DFT results

At the GGA-PBE level, Ga₂In₃PAs₄ (R3m) shows a volume of 26.7 Å3/atom.
According to RPBE, Co₁₂NbTaTi₂ (I4/mmm) has a formation energy from the elements of -0.17 eV per atom.
According to GGA-PBEsol, AlB₃As₄ (P-43m) has a mass density of 4.695 g/cc, an average nearest-neighbour interatomic distance of 2.156 Å, a lattice parameter along the a axis of 5.026 Å, an average distance between B and its 4 nearest neighbours of 2.132 Å and an average distance between Al and its 4 nearest neighbours of 2.323 Å.
According to SevenNet-0 (machine-learned potential), BiPd₄Li₂AsO₈ (P4mm) has a bulk modulus B of 56 GPa.